Relaxed structures from a DFT study of interstitial H near the interface of Al2O3 on Al0.25Ga0.75N(0001)

They can include metastable forms and reference structures, such as a clean host or a free molecule. Learned potentials proposed many of the starting structures, and made any amorphous part.

A periodic cell (Al71Ga56H5N75O79, net moment 1 μB), relaxed in r2SCAN:
286
Lattice="11.4785 0 0 -0.4415 11.47 0 -0.3357 -0.4538 23.5157" pbc="T T T"
N 3.485 0.88 0.002
N 5.535 3.178 -0.001
N 7.836 5.521 0.026
N 0.797 10.085 0.048
N 0.375 1.66 0.136
N 2.515 3.998 0.114
N 10.954 4.823 0.06
N 8.714 2.399 0.204
N 4.703 6.29 0.193
N 6.913 8.596 0.173
N 3.938 9.323 0.245
N 6.5 0.148 0.262
N 1.732 7.085 0.267
N 10.037 7.842 0.312
N 9.119 10.898 0.288
Ga 10.561 3.028 0.635
Ga 7.271 3.777 0.588
Al 5.158 1.456 0.707
Ga 2.186 2.174 0.716
Al 8.247 0.637 0.783
Ga 4.297 4.471 0.762
Ga 1.216 5.265 0.793
Ga 9.567 6 0.789
Ga 6.526 6.774 0.774
Al 3.478 7.573 0.839
Ga 0.35 8.351 0.846
Ga 2.557 10.619 0.753
Ga 10.954 11.332 0.787
Ga 8.662 9.079 0.89
Al 5.648 9.826 0.851
N 10.556 2.986 2.617
N 7.333 3.78 2.605
N 8.216 0.656 2.679
N 5.165 1.395 2.655
N 2.144 2.166 2.692
Ga 8.714 2.502 2.677
N 4.299 4.492 2.721
N 1.226 5.308 2.749
N 9.601 6.011 2.748
N 6.513 6.806 2.729
N 3.389 7.56 2.726
N 5.651 9.899 2.737
N 2.542 10.67 2.715
N 10.936 11.376 2.733
N 0.385 8.308 2.787
N 8.717 9.097 2.808
Al 6.488 0.187 3.332
Al 3.435 0.93 3.331
Ga 0.359 1.694 3.35
Ga 5.615 3.193 3.315
Ga 2.532 3.977 3.341
Ga 3.858 9.364 3.345
Ga 10.94 4.752 3.376
Ga 7.824 5.516 3.354
Ga 4.742 6.285 3.351
Al 1.675 7.047 3.372
Ga 10.062 7.808 3.378
Ga 6.943 8.586 3.403
Ga 0.799 10.116 3.393
Ga 9.158 10.897 3.385
H 8.881 2.421 4.565
N 6.527 0.178 5.235
N 3.409 0.894 5.25
N 0.307 1.726 5.313
N 5.648 3.212 5.273
N 2.54 3.975 5.295
N 10.924 4.694 5.341
N 7.807 5.539 5.309
N 4.793 6.314 5.309
N 1.661 7.037 5.271
N 10.031 7.831 5.331
N 3.834 9.387 5.297
N 0.819 10.13 5.341
N 9.165 10.837 5.341
N 6.986 8.561 5.355
N 8.796 2.461 5.579
Ga 5.177 1.427 5.909
Ga 2.105 2.189 5.948
Ga 4.313 4.507 5.893
Ga 9.605 6.021 5.93
Al 6.525 6.809 5.912
Ga 3.425 7.58 5.919
Ga 0.344 8.327 5.94
Al 8.733 9.077 5.933
Ga 5.624 9.862 5.918
Al 2.547 10.631 5.927
Ga 11.385 -0.081 5.971
Ga 8.266 0.612 5.999
Al 10.571 2.973 6.037
Ga 7.377 3.764 5.966
Ga 1.225 5.259 5.954
N 4.271 4.493 7.836
N 6.535 6.806 7.8
N 8.755 9.098 7.83
N 2.568 10.606 7.828
N -0.059 -0.049 7.93
N 8.282 0.691 7.935
N 5.164 1.444 7.86
N 2.061 2.225 7.93
N 10.518 2.908 7.919
N 7.436 3.702 7.905
N 1.254 5.226 7.932
N 9.619 6.008 7.872
N 3.433 7.623 7.872
N 0.347 8.315 7.89
N 5.583 9.875 7.867
Ga 4.758 6.299 8.419
Ga 6.963 8.618 8.447
Ga 6.493 0.186 8.531
Ga 3.398 0.919 8.519
Al 8.752 2.445 8.493
Ga 5.623 3.234 8.461
Al 2.573 3.969 8.487
Ga 10.915 4.732 8.539
Ga 7.841 5.53 8.49
Ga 1.681 7.054 8.514
Ga 10.059 7.792 8.515
Al 3.855 9.376 8.477
Ga 0.81 10.093 8.544
Ga 9.202 10.874 8.529
Al 0.344 1.682 8.575
N 4.769 6.278 10.34
N 8.779 2.464 10.373
N 5.604 3.268 10.395
N 2.656 3.979 10.399
N 7.815 5.538 10.435
N 6.939 8.697 10.383
N 3.857 9.414 10.376
N 6.458 0.202 10.488
N 3.371 0.888 10.492
N 0.309 1.678 10.517
N 10.879 4.7 10.504
N 1.694 7.029 10.49
N 10.062 7.759 10.464
N 0.853 10.045 10.512
N 9.219 10.88 10.47
Ga 7.407 3.716 10.932
Ga 1.241 5.201 10.904
Ga 5.123 1.512 11.048
Al 4.384 4.564 10.995
Ga 6.503 6.864 10.968
Ga 3.495 7.596 10.982
Ga 8.748 9.103 11.014
Al 5.595 9.903 11.001
Ga 8.28 0.679 11.084
Ga 2.09 2.228 11.079
Al 10.463 2.929 11.061
Al 2.555 10.598 11.122
Ga -0.056 -0.186 11.202
Ga 9.543 6.011 11.192
Ga 0.341 8.257 11.153
H 8.306 0.682 12.618
O 1.177 4.99 12.736
O 6.597 7.338 12.736
O 5.34 9.896 12.741
O 7.341 3.368 12.767
O 4.745 4.767 12.755
O 3.87 7.472 12.787
O 9.066 8.958 12.837
O 4.737 2.026 12.867
O 10.414 2.975 12.888
O 2.594 10.787 12.92
O 1.873 2.423 13.001
O 9.001 6.106 13.023
O -0.244 10.726 13.005
O 0.232 7.877 13.059
Al 5.693 3.394 13.633
Al 8.155 7.643 13.566
Al 0.522 3.562 13.677
Al 5.319 8.281 13.704
Al 8.768 2.851 13.757
Al 3.984 6.025 13.812
Al 0.838 6.376 13.79
Al 4.173 10.727 13.837
Al 3.321 2.173 13.999
Al 10.575 9.192 13.955
Al 1.144 11.161 14.194
O 8.689 1.284 14.635
O -0.362 5.357 14.607
O 2.402 6.175 14.668
O 5.546 0.394 14.823
O 4.139 3.556 14.847
Al 9.335 5.702 14.805
O 6.963 8.557 14.765
O 5.101 6.766 14.926
O 4.239 9.297 14.871
O 3.095 0.699 15.011
O 9.6 7.6 14.999
O 0.439 0.806 15.068
O 6.678 2.914 15.098
O 9.029 3.95 15.066
O 0.755 9.655 15.129
O 9.476 10.193 15.128
Al 10.167 0.446 15.265
Al 7.042 1.089 15.442
O 0.865 3.358 15.412
O 7.524 5.85 15.535
Al 8.001 9.544 15.851
Al 6.507 7.231 16.017
Al 7.496 4.138 16.188
Al -0.115 4.742 16.335
Al 4.509 0.757 16.358
Al 2.349 6.354 16.434
O 7.267 11.013 16.418
Al 0.553 1.931 16.557
Al 4.349 3.871 16.588
Al 4.026 9.029 16.561
O 2.51 8.102 16.747
O 10.309 1.278 16.792
O 9.747 5.692 16.824
Al 0.99 9.123 16.777
O 0.737 6.137 16.904
Al 9.647 7.477 16.91
O 6.145 1.343 17.044
O 7.986 8.174 16.994
O 3.813 2.274 17.132
O 5.928 4.427 17.235
O 5.308 7.946 17.224
O 3.27 5.123 17.296
O 10.807 8.784 17.301
O 3.952 10.662 17.298
O -0.217 3.413 17.554
O 8.483 3.705 17.673
Al 7.156 0.295 17.937
O 1.506 1.336 18.004
Al 9.604 2.388 17.954
O 1.572 9.82 18.36
Al 9.077 5.251 18.554
O 8.476 1.115 18.661
Al 3.262 2.234 18.81
O 9.725 7.116 18.864
Al 5.062 7.577 18.942
Al 10.276 9.214 18.975
Al 1.517 -0.079 19.101
Al 5.886 4.545 19.054
O 5.896 10.706 19.089
O 2.104 3.597 19.198
Al 2.92 5.223 19.239
O 8.679 10.027 19.213
Al 4.08 10.57 19.21
O -0.637 10.929 19.18
Al 0.282 3.353 19.328
O 4.644 5.916 19.309
O 3.742 8.731 19.258
O 1.691 6.565 19.358
O 3.397 0.525 19.466
O 10.55 2.063 19.484
O 4.793 3.18 19.526
O 10.635 4.836 19.516
Al 1.948 8.37 19.514
Al 9.841 0.397 19.56
O 7.526 5.129 19.569
Al -0.175 6.582 19.677
Al 7.101 9.595 19.706
O 6.495 8.002 19.795
O 0.127 8.434 19.934
O 1.576 -0.346 21.014
O 6.701 1.986 21.247
O 0.541 3.513 21.205
O 3.035 5.032 21.169
O 3.98 10.528 21.186
O 9.283 0.531 21.295
O 2.046 8.585 21.336
O 3.381 2.198 21.409
Al 5.203 2.846 21.397
O 5.786 4.673 21.405
O 10.829 6.304 21.441
Al 3.174 0.373 21.539
O 8.92 3.756 21.469
Al 7.582 5.057 21.49
O 7.224 9.674 21.479
O 8.02 6.85 21.585
O 4.817 7.555 21.587
O 10.024 9.189 21.59
Al 0.474 9.51 21.616
Al 2.226 3.551 21.748
Al 10.588 4.48 21.651
Al 6.619 7.99 21.743
Al 8.326 2.036 21.768
Al 4.46 5.809 21.839
Al 3.665 8.918 21.897
Al 9.63 7.458 22
Al 8.75 10.377 21.987
H 0.074 1.152 22.63
H 6.151 -0.337 22.751
H 1.359 6.653 22.761

A periodic cell (Al71Ga56H5N75O79, net moment 1 μB), relaxed in r2SCAN:
286
Lattice="11.4785 0 0 -0.4415 11.47 0 -0.3357 -0.4538 23.5157" pbc="T T T"
N 3.482 0.885 -0.001
N 5.569 3.181 0.037
N 8.715 2.4 0.138
N 2.515 4.001 0.106
N 10.939 4.8 0.101
N 7.838 5.502 0.051
N 0.793 10.093 0.052
N 0.347 1.685 0.184
N 4.705 6.3 0.184
N 6.915 8.598 0.177
N 3.942 9.333 0.246
N 6.53 0.165 0.305
N 1.728 7.085 0.265
N 10.033 7.849 0.32
N 9.105 10.927 0.325
Al 5.162 1.451 0.697
Ga 2.172 2.179 0.706
Ga 10.468 3.01 0.735
Ga 7.349 3.727 0.658
Ga 4.302 4.479 0.727
Ga 2.555 10.624 0.748
Ga 1.208 5.259 0.789
Ga 9.565 6.006 0.799
Ga 6.533 6.768 0.766
Al 3.477 7.579 0.83
Ga 0.348 8.356 0.842
Ga 10.949 11.342 0.798
Al 8.275 0.724 0.873
Ga 8.66 9.097 0.894
Al 5.658 9.838 0.851
N 5.154 1.392 2.652
N 2.143 2.168 2.687
N 10.506 2.973 2.693
N 7.387 3.736 2.671
N 4.282 4.514 2.699
N 1.227 5.307 2.747
N 6.516 6.803 2.726
N 3.389 7.563 2.721
N 5.651 9.895 2.74
N 2.541 10.669 2.712
N 10.938 11.373 2.743
N 8.225 0.691 2.757
N 9.604 6.017 2.756
N 0.387 8.307 2.785
N 8.717 9.096 2.811
Ga 5.596 3.22 3.164
Al 6.49 0.18 3.328
Al 3.426 0.928 3.322
Ga 0.354 1.698 3.345
Ga 8.732 2.484 3.34
Ga 2.525 3.974 3.321
Ga 7.826 5.511 3.345
Ga 4.746 6.298 3.331
Ga 3.858 9.366 3.339
Ga 10.94 4.749 3.372
Al 1.675 7.046 3.365
Ga 10.063 7.811 3.374
Ga 6.947 8.584 3.398
Ga 0.797 10.115 3.389
Ga 9.154 10.896 3.388
H 6.479 2.447 4.906
N 6.507 0.185 5.242
N 3.377 0.875 5.247
N 5.748 3.103 5.227
N 0.308 1.718 5.308
N 8.777 2.487 5.317
N 2.564 3.957 5.281
N 10.932 4.702 5.337
N 7.827 5.573 5.307
N 4.812 6.3 5.297
N 1.669 7.028 5.266
N 10.037 7.847 5.329
N 3.838 9.381 5.295
N 0.815 10.12 5.338
N 9.162 10.843 5.344
N 6.989 8.564 5.352
Ga 8.285 0.678 5.942
Ga 4.276 4.553 5.901
Ga 1.224 5.251 5.949
Ga 9.632 6.045 5.925
Al 6.539 6.817 5.915
Ga 3.426 7.58 5.916
Ga 0.348 8.323 5.938
Al 8.735 9.089 5.932
Ga 5.633 9.855 5.917
Al 2.532 10.607 5.927
Ga 11.383 -0.086 5.963
Ga 5.098 1.319 5.972
Ga 2.085 2.18 5.951
Al 10.513 2.954 5.95
Ga 7.53 3.82 5.998
N 4.29 4.478 7.816
N 6.542 6.805 7.8
N 8.757 9.097 7.828
N 2.57 10.599 7.827
N -0.055 -0.054 7.923
N 8.285 0.706 7.896
N 5.154 1.434 7.884
N 2.06 2.22 7.928
N 10.501 2.899 7.862
N 7.455 3.706 7.907
N 1.265 5.217 7.923
N 9.628 6.011 7.868
N 3.442 7.616 7.867
N 0.354 8.31 7.887
N 5.587 9.873 7.866
Ga 4.77 6.3 8.422
Ga 6.511 0.18 8.525
Ga 3.382 0.908 8.54
Al 8.764 2.438 8.488
Ga 5.64 3.225 8.455
Al 2.577 3.958 8.486
Ga 10.918 4.715 8.514
Ga 7.855 5.542 8.501
Ga 1.685 7.047 8.513
Ga 10.066 7.794 8.516
Ga 6.969 8.619 8.45
Al 3.86 9.373 8.479
Ga 0.809 10.088 8.545
Ga 9.2 10.88 8.511
Al 0.332 1.684 8.552
N 4.774 6.272 10.337
N 8.785 2.46 10.366
N 5.612 3.265 10.384
N 2.667 3.975 10.392
N 7.821 5.536 10.438
N 6.942 8.694 10.383
N 3.86 9.41 10.375
N 6.466 0.2 10.481
N 3.37 0.883 10.501
N 0.308 1.68 10.5
N 10.884 4.691 10.486
N 1.699 7.026 10.487
N 10.067 7.757 10.463
N 0.855 10.042 10.51
N 9.219 10.879 10.456
Ga 7.415 3.712 10.932
Ga 1.244 5.196 10.896
Ga 5.128 1.509 11.047
Al 4.391 4.559 10.995
Ga 6.508 6.863 10.973
Ga 3.498 7.592 10.982
Ga 8.753 9.103 11.011
Al 5.599 9.902 11.001
Ga 8.287 0.676 11.083
Ga 2.087 2.227 11.078
Al 10.467 2.927 11.059
Al 2.556 10.591 11.127
Ga -0.055 -0.187 11.194
Ga 9.553 6.007 11.192
Ga 0.345 8.254 11.155
H 8.313 0.681 12.616
O 1.176 4.991 12.727
O 6.602 7.336 12.738
O 5.343 9.897 12.74
O 7.344 3.361 12.763
O 4.756 4.766 12.751
O 3.879 7.47 12.785
O 9.07 8.958 12.834
O 4.737 2.031 12.861
O 10.414 2.975 12.883
O 2.596 10.78 12.922
O 1.872 2.427 12.998
O 9.006 6.103 13.021
O -0.242 10.726 13
O 0.237 7.876 13.06
Al 5.697 3.393 13.634
Al 8.161 7.642 13.568
Al 0.52 3.569 13.679
Al 5.325 8.282 13.706
Al 8.771 2.849 13.757
Al 3.992 6.023 13.812
Al 0.842 6.374 13.789
Al 4.175 10.726 13.838
Al 3.319 2.177 13.997
Al 10.578 9.191 13.956
Al 1.144 11.161 14.194
O 8.69 1.281 14.634
O -0.358 5.346 14.601
O 2.409 6.171 14.663
O 5.546 0.398 14.821
O 4.141 3.561 14.843
Al 9.339 5.7 14.805
O 6.967 8.557 14.764
O 5.105 6.765 14.928
O 4.245 9.298 14.874
O 3.095 0.702 15.007
O 9.607 7.598 14.995
O 0.439 0.806 15.064
O 6.681 2.915 15.097
O 9.031 3.948 15.065
O 0.754 9.655 15.129
O 9.476 10.191 15.128
Al 10.168 0.445 15.266
Al 7.044 1.088 15.443
O 0.872 3.356 15.411
O 7.528 5.85 15.53
Al 8.001 9.545 15.853
Al 6.512 7.23 16.019
Al 7.498 4.139 16.187
Al -0.11 4.742 16.336
Al 4.509 0.759 16.357
Al 2.355 6.357 16.43
O 7.264 11.013 16.418
Al 0.555 1.931 16.556
Al 4.35 3.875 16.587
Al 4.03 9.032 16.564
O 2.515 8.105 16.743
O 10.311 1.28 16.789
O 9.75 5.693 16.821
Al 0.992 9.12 16.777
O 0.739 6.146 16.886
Al 9.651 7.476 16.909
O 6.145 1.344 17.044
O 7.989 8.169 16.988
O 3.813 2.278 17.126
O 5.929 4.434 17.231
O 5.311 7.948 17.227
O 3.268 5.123 17.299
O 10.81 8.782 17.301
O 3.95 10.666 17.299
O -0.211 3.412 17.552
O 8.484 3.706 17.672
Al 7.156 0.296 17.939
O 1.515 1.331 17.996
Al 9.606 2.389 17.953
O 1.57 9.815 18.364
Al 9.075 5.253 18.556
O 8.479 1.116 18.656
Al 3.254 2.237 18.801
O 9.723 7.124 18.865
Al 5.064 7.586 18.947
Al 10.27 9.21 18.974
Al 1.515 -0.08 19.101
Al 5.885 4.552 19.051
O 5.895 10.71 19.091
O 2.097 3.596 19.209
Al 2.918 5.225 19.24
O 8.675 10.026 19.199
Al 4.08 10.575 19.214
O -0.638 10.925 19.175
Al 0.27 3.366 19.335
O 4.643 5.924 19.314
O 3.74 8.736 19.261
O 1.683 6.568 19.358
O 3.396 0.533 19.47
O 10.553 2.063 19.482
O 4.78 3.195 19.52
O 10.636 4.846 19.498
Al 1.943 8.371 19.522
Al 9.841 0.392 19.558
O 7.521 5.134 19.569
Al -0.184 6.58 19.691
Al 7.103 9.606 19.717
O 6.497 8.011 19.801
O 0.117 8.435 19.951
O 1.574 -0.341 21.012
O 6.698 1.987 21.211
O 0.533 3.524 21.213
O 3.031 5.041 21.167
O 3.979 10.535 21.186
O 9.284 0.527 21.284
O 2.043 8.592 21.342
O 3.395 2.208 21.421
Al 5.212 2.852 21.394
O 5.784 4.675 21.41
Al 3.174 0.38 21.536
O 8.919 3.766 21.459
Al 7.581 5.051 21.502
O 10.813 6.293 21.454
O 7.223 9.681 21.489
O 8.011 6.846 21.597
O 4.816 7.565 21.586
O 10.008 9.2 21.61
Al 0.464 9.519 21.619
Al 2.224 3.556 21.738
Al 10.578 4.468 21.698
Al 6.618 7.996 21.747
Al 8.321 2.035 21.754
Al 4.46 5.818 21.828
Al 3.665 8.927 21.897
Al 9.621 7.463 22.008
Al 8.736 10.397 22.022
H 0.004 1.206 22.677
H 6.23 -0.313 22.794
H 1.356 6.653 22.76

A periodic cell (Al71Ga56H5N75O79, charge -1), relaxed in r2SCAN:
286
Lattice="11.4785 0 0 -0.4415 11.47 0 -0.3357 -0.4538 23.5157" pbc="T T T"
N 3.488 0.887 0.004
N 5.573 3.182 0.013
N 8.725 2.399 0.133
N 2.521 4 0.112
N 10.946 4.802 0.107
N 7.843 5.498 0.05
N 0.798 10.093 0.06
N 0.359 1.679 0.188
N 4.71 6.297 0.189
N 6.923 8.59 0.172
N 3.941 9.329 0.243
N 6.534 0.161 0.293
N 1.731 7.084 0.273
N 10.038 7.846 0.326
N 9.114 10.921 0.319
Al 5.173 1.458 0.714
Ga 2.182 2.179 0.729
Ga 10.481 3.007 0.737
Ga 7.349 3.722 0.678
Ga 4.314 4.471 0.751
Ga 1.216 5.257 0.807
Ga 9.565 6.001 0.817
Ga 6.539 6.761 0.782
Al 3.482 7.575 0.843
Al 5.662 9.83 0.844
Ga 2.563 10.628 0.765
Ga 10.951 11.341 0.816
Al 8.282 0.72 0.868
Ga 0.351 8.356 0.859
Ga 8.664 9.097 0.906
N 5.169 1.392 2.641
N 8.233 0.683 2.735
N 2.158 2.169 2.699
N 10.53 2.975 2.677
N 7.393 3.724 2.659
N 4.298 4.504 2.694
N 6.52 6.79 2.732
N 3.388 7.561 2.726
N 5.652 9.87 2.715
N 2.548 10.675 2.722
N 1.232 5.31 2.754
N 9.6 6.013 2.767
N 0.386 8.312 2.796
N 8.718 9.098 2.818
N 10.938 11.375 2.754
Al 6.494 0.163 3.308
Ga 8.744 2.478 3.329
Ga 5.623 3.203 3.29
Ga 2.543 3.98 3.343
Ga 3.865 9.365 3.348
Al 3.458 0.938 3.355
Ga 0.367 1.702 3.358
Ga 10.944 4.747 3.381
Ga 7.821 5.483 3.382
Ga 4.745 6.285 3.35
Al 1.676 7.049 3.377
Ga 10.057 7.809 3.392
Ga 6.945 8.573 3.408
Ga 0.802 10.124 3.406
Ga 9.143 10.906 3.421
N 6.497 0.086 5.166
N 8.863 2.499 5.244
N 5.582 3.271 5.206
N 3.441 0.906 5.266
N 0.337 1.724 5.314
N 2.526 3.987 5.294
N 10.933 4.72 5.34
N 7.798 5.503 5.329
N 4.785 6.33 5.307
N 1.657 7.042 5.274
N 10.025 7.841 5.34
N 3.823 9.379 5.297
N 0.822 10.137 5.349
N 6.99 8.537 5.356
N 9.143 10.863 5.366
Ga 5.295 1.458 5.929
Ga 2.127 2.185 5.942
Al 10.526 2.964 5.934
Ga 7.388 3.612 5.948
Ga 4.304 4.521 5.875
Ga 9.583 6.014 5.92
Al 6.534 6.782 5.911
Ga 3.421 7.586 5.916
Ga 0.34 8.334 5.936
Al 8.726 9.102 5.934
Ga 5.626 9.844 5.9
Al 2.56 10.651 5.925
Ga 11.367 -0.073 5.961
Ga 8.191 0.766 5.959
Ga 1.216 5.262 5.95
H 6.958 1.933 6.562
N 4.275 4.496 7.828
N 6.535 6.817 7.803
N 8.76 9.091 7.835
N 2.567 10.603 7.831
N -0.047 -0.053 7.927
N 5.12 1.437 7.907
N 2.053 2.232 7.929
N 10.499 2.905 7.857
N 7.457 3.744 7.93
N 1.255 5.228 7.932
N 9.627 6.017 7.867
N 3.435 7.625 7.874
N 0.352 8.316 7.889
N 5.588 9.881 7.861
N 8.327 0.674 7.95
Ga 5.641 3.23 8.439
Ga 4.763 6.297 8.409
Ga 6.963 8.626 8.437
Ga 6.51 0.206 8.502
Ga 3.38 0.919 8.523
Al 0.329 1.691 8.537
Al 8.747 2.446 8.473
Al 2.579 3.969 8.474
Ga 10.907 4.717 8.5
Ga 7.848 5.543 8.48
Ga 1.683 7.054 8.504
Ga 10.063 7.792 8.504
Al 3.862 9.383 8.47
Ga 0.814 10.095 8.533
Ga 9.212 10.872 8.516
N 4.771 6.282 10.336
N 8.784 2.471 10.365
N 5.606 3.276 10.388
N 2.657 3.982 10.392
N 7.819 5.551 10.437
N 6.943 8.701 10.38
N 3.86 9.418 10.374
N 6.464 0.207 10.478
N 3.361 0.889 10.504
N 0.306 1.684 10.498
N 10.881 4.698 10.482
N 1.697 7.031 10.486
N 10.069 7.76 10.46
N 0.857 10.045 10.508
N 9.229 10.877 10.471
Ga 7.41 3.723 10.912
Ga 1.239 5.201 10.885
Ga 5.125 1.516 11.023
Al 10.464 2.932 11.047
Al 4.387 4.565 10.983
Ga 6.506 6.87 10.958
Ga 3.5 7.6 10.971
Ga 8.753 9.105 11.004
Al 5.602 9.912 10.989
Ga 8.288 0.684 11.063
Ga 2.085 2.232 11.064
Ga 0.345 8.259 11.141
Al 2.556 10.599 11.12
Ga -0.052 -0.182 11.187
Ga 9.547 6.011 11.176
H 8.318 0.698 12.601
O 4.742 4.767 12.749
O 1.168 4.994 12.722
O 6.601 7.335 12.732
O 5.347 9.896 12.734
O 7.343 3.376 12.757
O 3.874 7.476 12.782
O 9.07 8.957 12.832
O 4.741 2.026 12.858
O 10.417 2.978 12.879
O 2.599 10.782 12.923
O 1.875 2.428 12.993
O 9.013 6.107 13.017
O -0.237 10.728 12.998
O 0.238 7.881 13.054
Al 5.697 3.394 13.62
Al 8.16 7.641 13.557
Al 8.77 2.851 13.743
Al 0.525 3.563 13.668
Al 5.325 8.282 13.695
Al 3.988 6.028 13.803
Al 0.838 6.376 13.781
Al 4.182 10.725 13.829
Al 10.578 9.195 13.944
Al 3.325 2.176 13.987
Al 1.148 11.163 14.189
O 8.69 1.286 14.632
O -0.359 5.358 14.604
O 2.405 6.174 14.658
O 5.545 0.396 14.821
O 4.141 3.555 14.844
Al 9.338 5.702 14.798
O 6.968 8.556 14.759
O 5.102 6.766 14.923
O 4.248 9.299 14.869
O 3.093 0.709 15.01
O 9.603 7.601 14.995
O 0.439 0.809 15.056
O 6.677 2.914 15.092
O 9.029 3.95 15.056
O 0.76 9.66 15.129
O 9.479 10.194 15.121
Al 10.169 0.448 15.256
Al 7.043 1.09 15.436
O 0.866 3.359 15.404
O 7.526 5.849 15.53
Al 8.006 9.543 15.844
Al 6.51 7.231 16.012
Al 7.498 4.136 16.182
Al -0.111 4.742 16.332
Al 4.506 0.76 16.355
Al 2.355 6.354 16.425
O 7.266 11.01 16.41
Al 0.558 1.929 16.55
Al 4.354 3.871 16.586
Al 4.031 9.031 16.558
O 2.515 8.103 16.738
O 10.313 1.277 16.783
O 9.749 5.693 16.82
Al 0.994 9.122 16.776
O 0.742 6.14 16.892
Al 9.65 7.477 16.907
O 6.148 1.341 17.041
O 7.988 8.171 16.985
O 3.818 2.277 17.135
O 5.932 4.427 17.235
O 5.312 7.948 17.223
O 3.272 5.122 17.292
O 10.811 8.782 17.298
O 3.951 10.664 17.296
O -0.209 3.409 17.546
O 8.489 3.702 17.666
Al 7.161 0.291 17.933
Al 9.612 2.386 17.948
O 1.509 1.322 17.987
O 1.572 9.813 18.363
O 8.485 1.111 18.649
Al 9.078 5.25 18.554
Al 3.275 2.242 18.819
O 9.725 7.128 18.862
Al 5.066 7.584 18.945
Al 10.273 9.204 18.975
Al 1.519 -0.08 19.099
Al 5.89 4.55 19.06
O 5.898 10.706 19.087
O 2.101 3.595 19.199
Al 2.923 5.223 19.242
O 8.677 10.023 19.193
Al 4.081 10.574 19.214
O -0.635 10.921 19.178
Al 0.274 3.368 19.332
O 4.645 5.922 19.304
O 3.741 8.733 19.256
O 1.689 6.566 19.359
O 3.397 0.53 19.463
O 10.557 2.062 19.478
O 4.785 3.194 19.528
O 10.644 4.85 19.482
Al 1.944 8.37 19.523
Al 9.845 0.391 19.557
O 7.53 5.13 19.568
Al -0.182 6.578 19.688
Al 7.107 9.601 19.715
O 6.5 8.007 19.796
O 0.121 8.43 19.946
O 1.577 -0.342 21.014
O 6.711 1.997 21.199
O 0.54 3.532 21.209
O 3.039 5.037 21.168
O 3.978 10.532 21.183
O 9.287 0.523 21.28
O 2.044 8.591 21.34
O 3.391 2.204 21.413
Al 5.223 2.852 21.424
O 5.79 4.682 21.404
O 8.932 3.767 21.458
Al 7.589 5.049 21.513
O 10.815 6.29 21.451
O 7.232 9.675 21.484
Al 3.174 0.378 21.551
O 8.02 6.845 21.593
O 4.818 7.563 21.581
O 10.016 9.195 21.607
Al 0.47 9.52 21.631
Al 10.587 4.468 21.716
Al 8.329 2.037 21.759
Al 2.229 3.556 21.753
Al 4.464 5.816 21.842
Al 6.624 7.99 21.751
Al 3.665 8.924 21.901
Al 9.627 7.459 22.017
Al 8.743 10.393 22.022
H 0.027 1.192 22.682
H 6.228 -0.312 22.784
H 1.355 6.653 22.769
